Calculations on K3TeF in Pm-3m with PBE+D3 (remark: doubtful) yield a calculated band gap of 2.51 eV. Calculations on ordered ZnS0.5Se0.5 in P3m1 (uniaxial strain ∥ [11-20]: +3%) with PBE yield a mean transverse strain of -0.859 %. With r²SCAN, we obtain for the copper tin oxide CuSnO2 in P4mm (remark: doubtful) a density of states within about 0.2 eV of the Fermi level of 0.349 states/eV per atom and a mean Fermi velocity of 3.879 10⁵ m/s. With r²SCAN, we obtain for potassium hexachlorotungstate(IV) (K2WCl6) in Fm-3m a density of states within about 0.2 eV of the Fermi level of 1.159 states/eV per atom, a shear modulus (Hill average) of 8.34 GPa, a Young's modulus (Hill average) of 21.61 GPa, an elastic constant C11 of 24.70 GPa, an elastic constant C12 of 14.07 GPa and an elastic constant C44 of 11.28 GPa. With HSE06@PBE, we obtain for a nanosheet of zirconium disulfide (ZrS2) an ionization energy of 6.88 eV. With PET-OMAD-S (machine-learned potential), we obtain for In2Ga2AlN5 in C2221 a longitudinal speed of sound in a polycrystal of 6.541 km/s, a transverse speed of sound in a polycrystal of 3.500 km/s and an elastic Debye temperature of 498.6 K. Calculations on the magnesium yttrium arsenide Mg3Y2As4 in P-43m with RPBE yield a volume of 30.2 Å³/atom. Calculations on the Fe-Ir-Ni compound FeIr2Ni in P-6m2 (cell parameters taken from FeCo2Ni) with PBEsol yield a resistivity times mean free path, ρλ (along c) of 4.876 10⁻¹⁶ Ω m². With PBEsol, we obtain for dicalcium ruthenate (Ca2RuO4) in Cmce a longest distance from O to its first shell of neighbours of 2.250 Å. Calculations on the calcium chromium oxide Ca2CrO4 in I4/mmm ((001) biaxial strain, ε = +3%) with MACE-MPA-0 (machine-learned potential) yield an energy relative to the unstrained cell of 13.01 meV/atom and a mean in-plane stress, positive in tension of 5.377 GPa. With PW91, we obtain for SiMoN2F4 in Amm2 (remark: doubtful: it includes the strain energy of another functional's geometry) a formation energy of -1.89 eV/atom. With PBE+D2, we obtain for the gallium aluminum oxide GaAlO3 in Cm ((001) biaxial strain, ε = +2.25%) (remark: doubtful: it includes the strain energy of another functional's geometry) an energy relative to the unstrained cell of 5.701 meV/atom.